Calculated properties

tetragonal SnO(001) with a cubic KI(100) overlayer by r2SCAN+rVV10 => work of separation (WoS) 0.18 J/m2, minimum distance across the interface d_min 3.85 angstrom, interface dipole potential -0.15 eV
largely disordered Pt3Zr on amorphous ZrO2 with 2 O/nm² between them by r2SCAN (remark: a learned potential made the glass; this method failed its lab check) => effective work function 4.360 eV
rhombohedral AgScO2(0001) with an orthorhombic HfGe2(010) overlayer by r2SCAN+rVV10 (remark: this method failed a lab check: work of separation) => work of separation (WoS) 2.01 J/m2
Ga in place of Si at the interface of TiSi(101) on Si(001), 1.69×10¹⁴ per cm² by r2SCAN (remark: a nearly equal site gives another shift; an idealized interface; this method failed its lab check) => ΔE_seg (bulk Si → interface) -0.92 eV, E_seg (relative to bulk TiSi) -0.69 eV, partition energy ΔE_part (TiSi − Si) -0.23 eV, change in n-type Schottky barrier height (doped − undoped) -0.03 eV